Calculated properties

Crystal; Symmetry; System; Method; Result
Co3 Ni3 Pd1; R3, #146; -; GGA-PBEsol; "density of states within about 0.4 eV of the Fermi energy 1.148 states/eV per atom; spin polarization around the Fermi energy -63.43 %; highest spin magnetic moment among all atomic sites 1.748 Bohr magnetons"
Ge2 In1 La2; P4/mbm, #127; lead on the indium site, 1/6 substitution; r²SCAN; density of states within about 0.4 eV of the Fermi energy 0.430 states/eV per atom
S4 Se4 Ta1 W3; Imm2, #44; neutral tantalum self-interstitial, simulation box of 24 atoms; vdW-DF3-opt1; density of states within about 0.4 eV of the Fermi energy 0.287 states/eV per atom
gamma-VH2; Fm-3m; Mo substituting for V, 1 in 16; r²SCAN; density of states within about 0.4 eV of the Fermi energy 0.502 states/eV per atom